Simulation summary

the post-reactive complex for Ti(CH3)I3 + Al(CH3)3 → Ti(CH3)2I2 + Al(CH3)2I (ligand exchange, gas phase) (singlet) was studied in ωB97X-D3(BJ), where its Al–I distance (bond formed in the reaction) equals 2.63 angstrom and its Mayer bond order (MBO) of the Al–I bond created during the reaction equals 0.60.